DFT results

Gd3RuO7 (Cmcm) by r2SCAN+rVV10 -> crystallographic density Dx 8.01 g/cm³, signed distance to the hull of all other phases (positive above) -14 meV/atom, cohesion energy 6.61 eV atom⁻¹
LaMn2Ge2 (I4/mmm), (1 0 3) surface plane by RPBE -> adsorption energy of atomic hydrogen at the GGA-RPBE level 0.03 eV, adsorption energy of atomic nitrogen at the GGA-RPBE level 0.17 eV, difference in energy of adsorption (H minus N) at the GGA-RPBE level -0.144 eV
TmAgTe2 (P-3m1) by r2SCAN+rVV10 -> average volume per atom 28 Å^3/atom
Sc8Si7O24(PO4) (Cm) by PBEsol -> bulk modulus B0 159 GPa
Sr2GeTe2Se2 (P21/m) by r2SCAN+rVV10 -> bulk modulus B0 33 GPa
Y2MnS4 (Cmc21) by r2SCAN+rVV10 -> average volume per atom 21 Å^3/atom
Y2Mn2O7 (Fd-3m) by r2SCAN+U -> E_form -2.9 eV atom⁻¹
SnGe3O8 (Immm), point defect Al_{Sn} by the study of a defect in HSE06 (with r2SCAN's lattice and size correction) -> HSE06 acceptor ionisation energy of the defect, measured from the top of the valence band 0.60 eV, depth of the deepest CTL from the closest band edge (HSE06 hybrid functional) 0.60 eV
NaLiZnP2O7 (P21/c) by r2SCAN -> average volume per atom 12 Å^3/atom
Ag2Ga2SeS3 (C2), neutral Ag vacancy, Ag-rich by r2SCAN+rVV10 -> E_f 0.9 eV
NaYP2O7 (P21/m) by a fit to the RPA's screening (on r2SCAN's bands) -> reciprocal screening length 1.34 Å⁻¹
SnSb3 (R-3m), (10-11) surface plane by r2SCAN+rVV10 -> work function φ 4.3 eV
SrEuO2 (R-3m) by r2SCAN (remark: the magnetic order is undecided) -> largest atomic magnetic moment 6.66 Bohr magnetons, saturation magnetic polarisation Js 1.22 T, unsigned degree of spin polarisation at EF 89 %, FM stabilisation energy against the most favourable competing order 2 meV per magnetic atom
Mg3MnTe4 (P-4m2) by r2SCAN -> bulk modulus B0 38 GPa
In2SnS4 (C2/m) by r2SCAN -> crystallographic density Dx 4.64 g/cm³, signed distance to the hull of all other phases (positive above) 52 meV/atom, cohesion energy 3.47 eV atom⁻¹; vs measured: In11Sn5.5S22 (alloy): density = 4.98 g/cm³ (single crystal, experimental density)
Na3Pd (Fm-3m) by r2SCAN -> average volume per atom 23 Å^3/atom